Calculated properties

[HSE] BeGeN₂ (Pmc2₁): theoretical bandgap = 4.83 eV
[HSE] SnO₂ (Pbcn): theoretical bandgap = 3.08 eV [experiment: SnO2 (tetragonal, P42/mnm): band gap 3.6 eV]
[HSE06+D3] K₅TeSe₂ (I4/m): total magnetic moment per atom = 0.00 Bohr magnetons per atom
[r²SCAN] Li₂LaAlSe₄ (I4̄2m): ion-clamped dielectric constant = 6.17, lowest zone-center optical phonon frequency = 83 1/cm, wavenumber of the highest vibrational mode at the Brillouin zone center with TO–LO splitting = 407 1/cm, mean polar phonon frequency = 100 1/cm